Simulation summary

SrSiS3 (P21/c) by r2SCAN+rVV10 -> ΔE_f -1.43 eV/atom
intermetallic Nb6Pd5Au (Immm, #71) by r²SCAN -> 4d orbital population per Nb atom (occupied states) 4.2, occupied Nb 4d band center relative to the Fermi level -2.21 eV, 4d orbital population per Pd atom (occupied states) 9.1, occupied Pd 4d band center relative to the Fermi level -3.69 eV, 5d orbital population per Au atom (occupied states) 9.5, occupied Au 5d band center relative to the Fermi level -5.53 eV